KY2PS2 [#164], neutral sulfur vacancy; r2SCAN; change of the net moment by a vacancy: 1.05 μB
RbAgZrSeS2 [Cmcm], neutral Ag vacancy; r²SCAN+rVV10; change of the net moment by a vacancy: 0.00 μB
ScGeTe3 [P21/m], neutral Ge vacancy; r²SCAN+rVV10; change of the net moment by a vacancy: 0.00 μB
K31Ga11Te12 [#143], neutral tellurium vacancy; r2SCAN; change of the net moment by a vacancy: 0.01 μB
M'-YTaO4, neutral oxygen vacancy; HSE06; change of the net moment by a vacancy: 0.00 μB
Cd2Sn2SbAs3 [#5], neutral cadmium vacancy; r²SCAN+rVV10; change of the net moment by a vacancy: 0.00 μB
Rb3La2AuS4 [#166], neutral sulfur vacancy; r2SCAN; change of the net moment by a vacancy: 0.00 μB
Gd12Ga4O23 [Pm], neutral Ga vacancy; r2SCAN; change of the net moment by a vacancy: 1 μB
Si3As2H6 [#199], neutral silicon vacancy; r2SCAN; change of the net moment by a vacancy: 0.00 μB
CeHf6O9N3 [#1], neutral nitrogen vacancy; r2SCAN; change of the net moment by a vacancy: 1 μB
Ca3WO6 [R3], neutral O vacancy; r2SCAN; change of the net moment by a vacancy: 0.00 μB
MnAl2Ge [#63], neutral manganese vacancy; r2SCAN; change of the net moment by a vacancy: 1.78 μB